With r2SCAN, we obtain for Li4H3 (P4/mmm) a minimum plasma energy over polarizations of 2.64 eV, an integrated solar absorptance A_sol of an optically flat surface of 71 %, a localized surface plasmon resonance quality factor −ε1/ε2 at 633 nm of 0.00, a 633 nm reflectivity of 11 % and a daylight transmittance at a film thickness of 10 nm of 83 %.
With PBEsol, we obtain for Cu3S2 (P-421m) (wavelength: 633, thickness: 200) a minimum plasma energy over polarizations of 2.18 eV, a ratio of the second-largest to the largest principal plasma energy of 1, a 633 nm reflectivity of 19 %, a localized surface plasmon resonance quality factor −ε1/ε2 at 633 nm of 0.00, a perceptual lightness L* of 52 and an a* (CIE 1976 L*a*b*) of 0.00.